monoclinic NbO₈TaY₂ (space group P2, #3) was studied in PBEsol, where its static relative permittivity equals 16.7.
Within HSE06, orthorhombic Ag₃Hf₃Hg₂MgTi₃ (space group Cmm2, #35) is found to have a V/N of 19.3 Å3/atom.